Task: estimate the r2SCAN+rVV10 result for Au2Se3 [C2/c, #15].
Answer: m_h at 10° to [001] 0.57 m_0, hole effective mass along the b axis 1.2 m_0 and hole effective mass at 10° from the a* axis 3.2 m_0

Q: What does r2SCAN+U give for TaTiO4 [Cmm2, #35]?
A: The m*_h,a is 18 m_0 and the hole effective mass along the b axis is 21 m_0.

Task: estimate the r2SCAN+rVV10 result for Sr3P4 [Fdd2, #43].
Answer: hole effective mass along [001] 1.7 m_0, m*_h,a 1.8 m_0 and hole effective mass along the b axis 2.2 m_0

Task: estimate the r2SCAN+U result for MoSrO3 [C2/m, #12].
Answer: hole effective mass along the b axis 1.4 m_0, hole effective mass m_h* at 2° from the (001) normal 1.8 m_0 and m* of holes at 2° from the a-axis 17 m_0